Computed values

Formula & Symmetry & System & Method & Remark & Result \\
\hline
Pt$_{6}$VZr & P4/mmm & neutral vacancy on the Pt sublattice (v$_{Pt}$) (next to 8 Pt, 2 V and 2 Zr), 32-atom cell & TASK & - & N(E) within ~0.4 eV of E$_{F}$ 0.684 states/eV per atom; spin polarization around the Fermi energy 59.20 %; total magnetic moment per cell 6.55 μ_B; maximum local spin moment 2.165 μ_B \\
Fe8Co & I4/mmm & neutral Fe vacancy (next to 2 Co and 6 Fe), 27-atom cell & DFT (PBEsol) & - & N(E) within ~0.4 eV of E$_{F}$ 0.945 states/eV per atom; spin polarization around the Fermi energy 14.84 %; total magnetic moment per cell 56.84 μ_B; maximum local spin moment 2.473 μ_B \\
NiAs-type titanium monoselenide & - & substitutional Y impurity at the Ti site (Y$_{Ti}$), 1 in 18 & hybrid DFT (HSE06) & - & N(E) within ~0.4 eV of E$_{F}$ 0.411 states/eV per atom \\
Rh$_{4}$Ir & R-3m & - & DFT (PBEsol) & - & N(E) within ~0.4 eV of E$_{F}$ 1.246 states/eV per atom \\
Ca3Ag2Ga & P4/mmm & La substituting for Ca (next to 8 Ag), 16.7% La & DFT (r2SCAN) & - & N(E) within ~0.4 eV of E$_{F}$ 0.607 states/eV per atom \\
ordered TiSi$_{0.5}$Ge$_{0.5}$ & Pmmm & - & DFT (r2SCAN) & - & N(E) within ~0.4 eV of E$_{F}$ 0.565 states/eV per atom \\
CoFe$_{7}$ & Fm-3m & - & DFT (PBEsol) & doubtful & N(E) within ~0.4 eV of E$_{F}$ 1.523 states/eV per atom; spin polarization around the Fermi energy 3.77 %; arithmetic mean of the Voigt and Reuss shear moduli 120.1 GPa; E$_{Hill}$ 306.5 GPa; C$_{11}$ 287.5 GPa; C$_{12}$ 198.5 GPa \\
NiPd$_{2}$Co & R3m & - & DFT (r2SCAN) & - & N(E) within ~0.4 eV of E$_{F}$ 1.038 states/eV per atom; spin polarization around the Fermi energy -63.66 %; maximum local spin moment 2.071 μ_B \\